DFT results

When Mg<sub>2</sub>Cu<sub>6</sub>Al<sub>5</sub> (Pm-3) is calculated with r2SCAN, the field gradient Vzz (Mg) is -1.49 ×10²¹ V/m², the field gradient's asymmetry (Mg) is 0.25, the quadrupole coupling size (Mg) is 7.17 MHz and the highest NQR line (Mg) is 2.13 MHz.
When Mg<sub>4</sub>AlSn (P4/mmm) is calculated with r2SCAN, the permittivity at 633 nm (ε1) is 30 and the permittivity at 633 nm (ε2) is 16.
We ran r2SCAN on MnPd<sub>12</sub>Zn<sub>3</sub> (P4/mmm) and found that its site moments (Mn) is 4.14 μB.
We ran HSE06 on Cs<sub>3</sub>Na<sub>2</sub>LaF<sub>9</sub> (P-3m1) and found that its calculated band gap is 0.0 eV.
We ran r2SCAN on Y<sub>6</sub>BiAs<sub>2</sub>S<sub>3</sub> (C2/m) and found that its interband ε2 (3 eV) is 7.2 and its interband ε2 (5 eV) is 7.4.
When K<sub>2</sub>PbP<sub>4</sub>O<sub>12</sub> (I-4) is calculated with GW (G0W0@r²SCAN), the calculated band gap is 8.3 eV.
When Y<sub>2</sub>Au<sub>3</sub>Sn (Pmm2) is calculated with r2SCAN, the resistivity times mean free path along worst axis is 36.4 ×10⁻¹⁶ Ω m².
We ran r2SCAN on Zr<sub>2</sub>MoPd (P4/mmm) and found that its quadrupole coupling size (Mo) is 4.56 MHz, its highest NQR line (Mo) is 1.37 MHz, its field gradient Vzz (Pd) is -9.31 ×10²¹ V/m², its field gradient's asymmetry (Pd) is 0.00, its quadrupole coupling size (Pd) is 149 MHz and its highest NQR line (Pd) is 44.6 MHz.
When Mg<sub>2</sub>Sn<sub>2</sub>AsP<sub>3</sub> (C2) is calculated with r²SCAN+rVV10, the shear modulus is 27.8 GPa, the Young's modulus is 72.5 GPa, the Poisson ratio is 0.30, the density is 3.71 g/cm³, the hydrostatic bulk modulus is 61.8 GPa and the universal anisotropy index is 0.81.
We ran r2SCAN on CaNiPN (P4/nmm) and found that its states at the Fermi level per eV per atom of its element (Ca 3d) is 0.10, its states at the Fermi level per eV per atom of its element (Ni 3d) is 0.72, its states at the Fermi level per eV per atom of its element (P 3p) is 0.32 and its states at the Fermi level per eV per atom of its element (N 2p) is 0.22.
When BiNi<sub>2</sub>Te<sub>3</sub> (P-3m1) is calculated with r²SCAN+rVV10, the states at the Fermi level is 0.58 per eV per atom.
We ran r2SCAN on NaLaPd<sub>2</sub>In<sub>4</sub> (Amm2) and found that its reflectance (450 nm) is 54 %, its reflectance (550 nm) is 53 %, its reflectance (633 nm) is 54 % and its reflectance (650 nm) is 55 %.
We ran r2SCAN on ScWMo<sub>4</sub> (C2/m) (remark: metallic, and in good metals electrons carry most of the heat) and found that its bulk over shear modulus is 2.19, its longitudinal sound speed is 5.78 km/s, its transverse sound speed is 3.08 km/s, its mean sound speed is 3.44 km/s, its Debye temperature is 405 K and its minimum lattice thermal conductivity is 1.0 W/(m K).
We ran r2SCAN on Mg<sub>2</sub>Pd<sub>2</sub>Sn (Immm) and found that its wavelength (dip in reflectance) is 410 nm and its reflectance (dip in reflectance) is 48 %.
We ran r2SCAN on Sr<sub>2</sub>Ir<sub>3</sub>AgGe<sub>4</sub> (P-4m2) and found that its energy of formation is -0.5 eV/atom.
When CoGaSe<sub>3</sub> (Pnma) is calculated with r2SCAN, the distance to the next valence band is 0.00 eV.
When RbCoAsCl<sub>6</sub> (C2) is calculated with r²SCAN+U+rVV10 shifted to the HSE06 gap, the refractive index at long wavelengths is 1.89, the electronic permittivity is 3.58, the refractive index at 589 nm is 1.95, the birefringence at long wavelengths is 0.045, the birefringence at 589 nm is 0.056 and the Abbe number is 19.
When Zr<sub>4</sub>PdZn (I422) is calculated with r2SCAN, the wavelength (dip in reflectance) is 460 nm and the reflectance (dip in reflectance) is 52 %.
We ran r2SCAN on Ca<sub>2</sub>MnIr<sub>3</sub>Ga<sub>4</sub> (P-4m2) and found that its electrons per atom (filled shells, Ga 4p) is 2.4 and its band centre from the Fermi level (filled shells, Ga 4p) is -3.28 eV.
We ran r2SCAN on Zr5Ge2Sb (I4/mcm) and found that its mean Bader charge (Zr) is 1.06 e, its mean Bader charge (Ge) is -1.70 e and its mean Bader charge (Sb) is -1.88 e.
We ran r2SCAN on YAsO3 (P21/m) and found that its energy of formation is -2.6 eV/atom.
We ran HSE06 on distrontium germanide (Fm-3m) and found that its calculated least direct gap is 0.76 eV and its calculated band gap with spin-orbit coupling is 0.75 eV.
We ran r2SCAN on Sr<sub>3</sub>In<sub>8</sub>Ge<sub>3</sub> (Immm) and found that its resistivity times mean free path along worst axis is 30.8 ×10⁻¹⁶ Ω m².
We ran r2SCAN on BaMg<sub>2</sub>Au<sub>4</sub>Al (R-3m) and found that its colour CIELAB (L*) is 84, its colour CIELAB (a*) is 2, its colour CIELAB (b*) is -5 and its colour CIELAB (C*) is 5.